Within PET-OMat, La₄Co₅Ru (No. 12) (temperature: 1200) is found to have a max(αa, αb, αc) − min(αa, αb, αc) for 300–1200 K (MD, universal ML potential) of 26.3 ppm/K.
PtSnO₃(CO₃) (No. 1) was studied in r2SCAN+rVV10, where its net magnetization equals 0.0 Bohr magnetons per atom.
Within r2SCAN, Sc₅C₃As (No. 12) is found to have a formation energy of -0.8 eV per atom.
Within r2SCAN+rVV10, Cu₂Ta₂Se₅ (No. 3) is found to have a theoretical density of 7.49 g/cm3, a signed distance to the hull of all other phases (positive above) of 36 meV per atom, a cohesive energy of 4.96 eV per atom and a Fermi-level density of states of 0.21 per eV per atom.
WCu₃ (No. 1) was studied in r2SCAN, where its atomic volume equals 13 Å³/atom.
PaSc₃Ir₃PtSb₃Te (No. 160) was studied in r2SCAN, where its modulus of rigidity equals 56 GPa and its Young's modulus E equals 147 GPa.
Mn2Os2O7 (I4122) was studied in r2SCAN, where its net magnetization equals 0.0 Bohr magnetons per atom.
Within r2SCAN, Rb₆Ti₇Te₁₄ (No. 146) (remark: the magnetic order is undecided) is found to have a highest magnetic moment on any atom of 0.87 μB, a magnetization of 0.08 T and an energy gain of the FM state over the most stable alternative spin configuration of 0.0 meV per magnetic atom.
HfW₄N₅ (No. 166) was studied in r2SCAN, where its formation energy equals -0.3 eV per atom.
Be2(BO3)(NO3) (P1) was studied in r2SCAN+rVV10, where its formation energy equals -2.0 eV per atom.
NdRu₂O₅ (No. 62) was studied in HSE06, where its atomic volume equals 12 Å³/atom.
Be₂SiO₄ (No. 122) was studied in r2SCAN, where its formation energy equals -2.9 eV per atom. In the lab, Be2SiO4 (phenakite, R-3) shows a formation enthalpy of -2143.1 kJ/mol (298 K).
Within r2SCAN, La2YSe (P4/nmm) is found to have a highest magnetic moment on any atom of 0.22 μB, a magnetization of 0.04 T, an absolute spin polarisation at the Fermi level of 32 % and an energy gain of the FM state over the most stable alternative spin configuration of 80.9 meV per magnetic atom.
The (213) surface of AgCu2AsS4 (I-42m) was studied in r2SCAN+rVV10 (remark: may be polar), where its surface energy equals 0.5 J/m^2.
Within r2SCAN+U, Co₂IrO₄ (No. 31) is found to have a theoretical density of 7.87 g/cm3, a signed distance to the hull of all other phases (positive above) of 33 meV per atom and a Fermi-level density of states of 0.22 per eV per atom.
TiSi2-type TiGe₂ was studied in r2SCAN, where its theoretical density equals 6.76 g/cm3, its cohesive energy equals 4.54 eV per atom and its Fermi-level density of states equals 0.33 per eV per atom. Experimentally, it has a density of 6.69 g/cm³ (TiSi2 type, X-ray).
Within r2SCAN+rVV10, GaReI6 (R3m) is found to have a theoretical density of 4.87 g/cm3, a signed distance to the hull of all other phases (positive above) of 58 meV per atom and a cohesive energy of 2.72 eV per atom.
Sr₄S₃ (No. 166) was studied in the RPA on the rivals' mixture (on r2SCAN's orbitals), where its energy above the mixture of competing phases (RPA) equals 52 meV per atom.
LiSbSe2 (C2/c) was studied in r2SCAN+rVV10, where its formation energy equals -0.7 eV per atom.
MnPd₈ (No. 139) was studied in r2SCAN, where its incompressibility equals 175 GPa.
Within r2SCAN+rVV10, CoGeMoSe₆ (No. 1) is found to have an atomic volume of 23 Å³/atom.
Within r2SCAN+rVV10, ZnBe₂S₃ (No. 9) is found to have an atomic volume of 16 Å³/atom.
Within r2SCAN+rVV10, CoPd4Sb2 (P63cm) (remark: the magnetic order is undecided) is found to have a highest magnetic moment on any atom of 1.89 μB, a magnetization of 0.00 T, an absolute spin polarisation at the Fermi level of 0.00 % and an energy gain of the FM state over the most stable alternative spin configuration of -3 meV per magnetic atom.
Within r2SCAN, AgRuTaO₅ (No. 14) is found to have a theoretical density of 8.17 g/cm3, a cohesive energy of 5.70 eV per atom and a Fermi-level density of states of 0.029 per eV per atom.
Zn₂GeS₄ (No. 82) was studied in r2SCAN, where its modulus of rigidity equals 31 GPa and its Young's modulus E equals 77 GPa.
Within r2SCAN, Mo₃CrC₃ (No. 25) is found to have a theoretical density of 8.34 g/cm3, a signed distance to the hull of all other phases (positive above) of 51 meV per atom, a cohesive energy of 6.26 eV per atom and a Fermi-level density of states of 0.24 per eV per atom.
Within r2SCAN, MgAu₂Al (No. 225) is found to have a modulus of rigidity of 29 GPa and a Young's modulus E of 82 GPa.
Sc3Hf2Co2Pd4In2Sb3 (I-4m2) was studied in r2SCAN+rVV10, where its atomic volume equals 20 Å³/atom.
TiNbVIn (P4/mmm) was studied in r2SCAN, where its modulus of rigidity equals 54 GPa and its Young's modulus E equals 141 GPa.
The (100) surface of Ti4Ni3Sn4 (P-43m) (no spin) was studied in r2SCAN, where its E_vac − EF equals 4.1 eV.
MgPdTe₂ (No. 123) (without spin polarization) was studied in r2SCAN, where its atomic volume equals 24 Å³/atom.
Within r2SCAN, Rh4Zn3Si (R-3m) is found to have an atomic volume of 13 Å³/atom.